DFT results

When the interface between the Si0.5Ge0.5 film and the Si(111) substrate is calculated with r²SCAN (remark: the alloy is an ordered stand-in), the valence band offset (Si0.5Ge0.5 less Si) is 0.41 eV and the conduction band offset (Si0.5Ge0.5 less Si) is 0.07 eV.
When the Al0.25Ga0.75N/GaN(0001) heterojunction is calculated with r²SCAN, the valence band offset (Al0.25Ga0.75N less GaN) is -0.21 eV and the conduction band offset (Al0.25Ga0.75N less GaN) is 0.32 eV.
We ran r²SCAN on the interface of Si on Si0.75Ge0.25(001) (remark: the alloy is an ordered stand-in) and found that its valence band offset (Si less Si0.75Ge0.25) is -0.06 eV and its conduction band offset (Si less Si0.75Ge0.25) is -0.06 eV.
When the In0.5Ga0.5P/GaAs(001) heterojunction is calculated with HSE06, the valence band offset (In0.5Ga0.5P less GaAs) is -0.27 eV and the conduction band offset (In0.5Ga0.5P less GaAs) is 0.16 eV.